the Cu1 Mg1 Rh1 Sn1(110) surface (F-43m, no. 216) (4.4 Å thick) was studied in DFT (r2SCAN) (remark: doubtful), where its DOS within ~0.2 eV of EF equals 0.555 states/eV per atom.
Within hybrid DFT (HSE06), a neutral indium antisite on the gold site (In_Au) (next to 5 In and 3 Sb) in Au4 Bi3 In4 Sb1 (Cm, no. 8) (36-atom simulation cell, with respect to the elemental phases) (remark: doubtful: it includes the strain energy of another functional's geometry) is found to have an E_f of 0.95 eV.
Within r2SCAN+D3(BJ), a sheet of S1 Se1 Zr1 (P2/m, no. 10) (1-layer) is found to have an orientationally averaged effective hole mass (harmonic average) of 0.215 m0.
Ba1 O3 Ru1 (Imma, no. 74) was studied in DFT-PBEsol (remark: doubtful), where its highest spin magnetic moment among all atomic sites equals 1.057 μ_B.
A neutral indium antisite on the rhodium site (In_Rh) in In2 Rh1 (I4/mcm, no. 140) (Rh-rich case, periodic cell with 24 atoms) was studied in r2SCAN+SOC (remark: doubtful: it includes the strain energy of another functional's geometry), where its E_f equals 2.79 eV.
Within DFT-PBEsol, a neutral strontium antisite on the barium site (Sr_Ba) in Ag1 Ba3 Sr3 Zn2 (P31m, no. 157) (27 atoms/cell) is found to have a DOS within ~0.4 eV of EF of 1.222 states/eV per atom.
Cl2 O2 Pb2 Sr1 (C2/m, no. 12) was studied in hybrid DFT (HSE06), where its theoretical width of the largest electronic gap close to EF equals 3.375 eV and its theoretical occupied-unoccupied gap equals 3.375 eV.
Ca substituting for V in D022 VAl3 (I4/mmm) (1 in 9) was studied in HISS, where its DOS within ~0.4 eV of EF equals 0.161 states/eV per atom.
An iridium atom occupying a platinum lattice site (Ir_Pt) (next to 6 Pd and 6 Pt) in Pd3 Pt2 Y1 (C2/m, no. 12) (substitution level 1/12) was studied in DFT (r2SCAN), where its substitutional energy equals 0.50 eV.
Within rev-vdW-DF2, a silver atom occupying an indium lattice site (Ag_In) (11-fold site) in Ca1 In5 Pt1 (P4/mmm, no. 123) (substitution level 1/20) (remark: doubtful: it includes the strain energy of another functional's geometry) is found to have a substitutional energy of 0.21 eV.
O6 V2 Zn1 (Amm2, no. 38) was studied in PBEsol+U, where its me* equals 1.68 m0.
Ba1 Ca2 Zn11 (Immm, no. 71) was studied in SevenNet-0 (machine-learned potential), where its Hill-averaged shear modulus GH equals 8.18 GPa, its Young's modulus (Voigt–Reuss–Hill average) equals 23.16 GPa, its highest phonon frequency at q = 0 for the cell used in the calculation equals 179.9 cm^-1, its ν_VRH equals 0.416, its vL (polycrystal) equals 3.192 km/s and its transverse acoustic velocity vT in polycrystalline form equals 1.211 km/s.
The (100) surface of Pd4Cu5 (I4/mmm) (8.0 Å film) was studied in r2SCAN+D3(BJ), where its work function equals 4.60 eV.
Ga2 Se1 Si1 (I-42d, no. 122) was studied in DFT (r2SCAN), where its a equals 5.679 Å and its unit-cell edge length c equals 11.48 Å.
Within DFT-PBEsol, an iron atom occupying a ruthenium lattice site (Fe_Ru) in Al1 Mn1 Ni1 Ru1 (F-43m, no. 216) (substitution level 1/8) is found to have a DOS within ~0.4 eV of EF of 0.709 states/eV per atom, a spin polarisation near the Fermi level of 56.47 %, a net spin magnetisation per cell of 31.8 μ_B and a highest spin magnetic moment among all atomic sites of 2.991 μ_B.
Within hybrid DFT (HSE06), the Al6 Cu3 Mn1(11-20) surface (P3m1, no. 156) (4.1 Å thick) is found to have a magnetization M of 0.44 Bohr magnetons per atom.
Within DFT-PBEsol, Hg substituting for Zn (site 3 of 3) in Ba4PdZn3 (Pmm2) (1 in 12) is found to have a DOS within ~0.4 eV of EF of 0.843 states/eV per atom.
Within SOGGA11, a calcium atom occupying a niobium lattice site (Ca_Nb) in D022 NbPd3 (substitution level 1/9) is found to have a substitutional energy of 0.24 eV.
Ni substituting for Ge (site 1 of 2) in Y8Ge5Te (I-4) (1 in 10) was studied in MS-PBEl, where its DOS within ~0.4 eV of EF equals 0.591 states/eV per atom.
Within LC-ωPBE, a lithium atom occupying a copper lattice site (Li_Cu) in stannite-type Cu2ZnGeSe4 (substitution level 1/8) is found to have a theoretical width of the largest electronic gap close to EF of 5.845 eV and a theoretical occupied-unoccupied gap of 5.845 eV. Experiment gives undoped Cu2ZnGeSe4 (phase not stated) a band gap of 1.6 eV (direct).
A sheet of ordered MoS0.5Te1.5 (C2/m, no. 12) (3L) was studied in rVV10, where its cleavage energy Ecl equals 0.47 J/m^2.
the Ir2 Ta1 Ti1(110) surface (P4/mmm, no. 123) (10.2 Å thick) was studied in DFT-PBEsol, where its work function equals 4.55 eV.
A neutral sulfur antisite on the tellurium site (S_Te) (site 1 of 4) in Pb5 S2 Sn1 Te4 (Pm, no. 6) (24-atom simulation cell, with respect to the elemental phases) was studied in optB88-vdW (remark: doubtful: it includes the strain energy of another functional's geometry), where its E_f equals -0.44 eV.
the Au3 Ca1 Zn3(0001) surface (P6_3/m, no. 176) (6.3 Å thick) was studied in DFT (r2SCAN) (remark: doubtful), where its DOS within ~0.2 eV of EF equals 0.345 states/eV per atom.
Al9 Ni4 Pt2 (R3, no. 146) was studied in GAM, where its theoretical band gap equals 0.00 eV.
Within vdW-DF2, TiMo3S7Se (Pm) is found to have a DOS within ~0.4 eV of EF of 0.334 states/eV per atom.
Within MS-B86bl, Pd substituting for In in zinc-blende InP (F-43m) (1 in 16) (remark: doubtful: it includes the strain energy of another functional's geometry) is found to have a substitutional energy of 1.79 eV.
Within hybrid DFT (HSE06), a sulfur atom occupying a nitrogen lattice site (S_N) in Ge1 Mg1 N2 (I-42d, no. 122) (substitution level 1/20) (remark: doubtful: it includes the strain energy of another functional's geometry) is found to have a substitutional energy of 2.77 eV.
Within hybrid DFT (HSE06), the Ba1 Fe1 La1 O4(100) surface (I4mm, no. 107) (3.8 Å thick) is found to have an EA of 1.73 eV.
Within rev-vdW-DF2, a phosphorus atom occupying an oxygen lattice site (P_O) (site 4 of 4) in H4 Mg1 Na2 O8 S2 (P-1, no. 2) (substitution level 1/16) is found to have a net spin magnetisation per cell of 1.001 μ_B and a highest spin magnetic moment among all atomic sites of 0.332 μ_B.
Bi1 Cu1 Mn1 Se3 (P2_1/m, no. 11) was studied in HISS (remark: not the ground state), where its theoretical band gap equals 0.99 eV.
Within DFT (r2SCAN), As2 Cu1 Mg2 O8 (P-1, no. 2) is found to have an a of 5.061 Å, a lattice constant b of 5.333 Å and a unit-cell edge length c of 6.620 Å.